- interstitial H near the interface of Al2O3 on As-terminated GaAs(001), 7.3 Å into the GaAs from interface 2, the lower As-terminated (001) face of GaAs against Al2O3, bonded to 1 As + 1 Ga at charge +1, bonded to 1 Ga at charge -1: HSE06 (remark: one site in one model; a metastable level; this method missed its lab check) vertical charge transition level above the GaAs VBM (charge 0 → +1) 0.77 eV, relaxation energy after the vertical transition from charge 0 to +1 0.33 eV, ΔQ = (Σ m_i ΔR_i²)^½ between charge states +1 and 0 2.8 amu^½ Å
- V_As near the HfO2/GaAs(110) interface, interface 1, upper (110) surface of GaAs adjoining HfO2: site 5.0 Å within GaAs, bonded to 4 Ga: HSE06 (remark: one site in one model; a metastable level; this method missed its lab check) vertical charge transition level above the GaAs VBM (charge +3 → +2) 0.55 eV, relaxation energy after the vertical transition from charge +3 to +2 0.44 eV, vertical charge transition level above the GaAs VBM (charge +2 → +3) -0.48 eV, relaxation energy after the vertical transition from charge +2 to +3 0.59 eV, ΔQ = (Σ m_i ΔR_i²)^½ between charge states +3 and +2 5.8 amu^½ Å
- phosphorus vacancy in the vicinity of the interface between a pseudomorphic In0.5Ga0.5P layer and GaAs(001), 3.5 Å from interface 1 on the In0.5Ga0.5P side, at a site with 2 Ga and 2 In nearest neighbours: HSE06 (remark: one site in one model; one charge is only metastable; includes a wider rearrangement of the stack; not converged with the cell's size; this method missed its lab check) vertical charge transition level above the GaAs VBM (charge -2 → -3) 1.53 eV, relaxation energy after the vertical transition from charge -2 to -3 0.21 eV, vertical charge transition level above the GaAs VBM (charge -3 → -2) 1.08 eV, relaxation energy after the vertical transition from charge -3 to -2 0.24 eV, ΔQ = (Σ m_i ΔR_i²)^½ between charge states -2 and -3 4.8 amu^½ Å